| crystal | system | theory | remark | O K-edge XAS onset shift vs. the same atom in the defect-free structure [eV] | O K-edge XAS centroid shift vs. the same atom in the defect-free structure [eV] |
|---|---|---|---|---|---|
| underdense amorphous InGaZnO$_{4}$ of density 5.53 g/cm³ | O atom (of a hydroxyl; neighbours Zn at 2.05 Å (which has 4 O), In at 2.16 Å (6 O), In at 2.57 Å (6 O); H at 0.968 Å; 0.97 Å from the defect) at interstitial H (charge +1; as a hydroxyl; nearest metals Zn at 2.4 Å, In at 2.6 Å, In at 2.7 Å, Ga at 2.9 Å and In at 3.4 Å) | r2SCAN with half a core hole | such values missed their lab check; a learned potential made the glass; includes a lasting rearrangement of the glass | 2.15 | 1.70 |